Formula, Symmetry, measured, Theory, Result
Mn8CoNi6O23F, P1, -, HSE06, HSE06 Young's modulus 296 GPa
bixbyite indium sesquioxide, -, "bulk modulus 192.7 GPa (cubic bixbyite, single crystal); In2O3 (phase not stated): Young's modulus 160.03 GPa (film, 298 K, crystallised by plasma bombardment at -800 V bias, on glass, 30 nm indentation depth, nanoindentation)", HSE06, HSE06 Young's modulus 177 GPa; HSE06 shear modulus G 67 GPa; elastic bulk modulus 171 GPa
HfNiNd2As2F4, P3m1, -, HSE06, HSE06 Young's modulus 138 GPa; HSE06 shear modulus G 53 GPa; bulk modulus calculated with the HSE06 hybrid functional 116 GPa; specific acoustic impedance 38.2 MRayl
Al2MnO5, C2/c, -, HSE06, HSE06 Young's modulus 352 GPa; HSE06 shear modulus G 141 GPa; bulk modulus calculated with the HSE06 hybrid functional 235 GPa; highest single-crystal Young's modulus over all directions (Y_max) 409 GPa
ReTaBaNaO6, P4/nmm, -, HSE06, HSE06 Young's modulus 268 GPa; HSE06 shear modulus G 105 GPa; elastic bulk modulus 201 GPa
CoNi3O4, I4/mmm, -, HSE06, HSE06 Young's modulus 257 GPa; HSE06 shear modulus G 100 GPa; elastic bulk modulus 206 GPa
HfRa2O4, P21/c, -, HSE06, HSE06 Young's modulus 59 GPa; G-modulus 22 GPa; elastic bulk modulus 53 GPa; minimum shear modulus 10.8 GPa; minimum lattice thermal conductivity 0.49 W m⁻¹ K⁻¹
beta-Al2TiO5, Cmcm, Young's modulus 13 GPa, HSE06, HSE06 Young's modulus 269 GPa; HSE06 shear modulus G 105 GPa; bulk modulus calculated with the HSE06 hybrid functional 204 GPa; highest single-crystal Young's modulus over all directions (Y_max) 347 GPa
zircon-type tantalum orthoborate, -, -, HSE06, HSE06 Young's modulus 436 GPa; HSE06 shear modulus G 173 GPa; elastic bulk modulus 302 GPa
NiTh2SnF4, R3m, -, HSE06, HSE06 Young's modulus 114 GPa; HSE06 shear modulus G 42 GPa; bulk modulus calculated with the HSE06 hybrid functional 119 GPa; specific acoustic impedance 40.5 MRayl
CuBO2, I-42d, -, HSE06, HSE06 Young's modulus 252 GPa; HSE06 shear modulus G 97 GPa; elastic bulk modulus 219 GPa
CuNi3O4, Cmmm, -, HSE06, HSE06 Young's modulus 243 GPa; HSE06 shear modulus G 94 GPa; bulk modulus calculated with the HSE06 hybrid functional 194 GPa; specific modulus of elasticity 35.7 GPa cm³/g
BeMnAl2O6, Pnma, -, HSE06, HSE06 Young's modulus 393 GPa; HSE06 shear modulus G 160 GPa; bulk modulus calculated with the HSE06 hybrid functional 240 GPa; specific modulus of elasticity 93.0 GPa cm³/g
WTa3TiB5O20, Imm2, -, HSE06, HSE06 Young's modulus 439 GPa; HSE06 shear modulus G 175 GPa
ThVO4, I41/amd, -, HSE06, HSE06 Young's modulus 139 GPa; HSE06 shear modulus G 51 GPa; elastic bulk modulus 166 GPa
Sc7Lu2N9, R-3, -, HSE06, HSE06 Young's modulus 391 GPa; G-modulus 164.6 GPa; bulk modulus calculated with the HSE06 hybrid functional 208 GPa